Calculated properties

Q: What does r2SCAN+U give for La2CoSnO6 (space group C2/m)?
A: The Pugh's ratio B/G is 2.68, the longitudinal acoustic velocity is 5.68 km/s, the speed of sound (transverse waves) is 2.84 km/s, the average acoustic velocity is 3.18 km/s, the Debye temperature is 402 K and the κ_min is 1.1 W/(m·K).

Q: What does DFT (r2SCAN) give for La3RhC4 (space group C2/m)?
A: The main component Vzz of the EFG tensor at Rh is -19.8 ×10²¹ V/m² and the Rh quadrupolar asymmetry parameter ηQ is 0.24.